First-principles data

Crystal, Space group, System, Theory, γ_surf [J m-2]
CoNi, P-6m2, "(11-20) facet, 6.1 Å film", PET-OMat-S (machine-learned potential), 2.51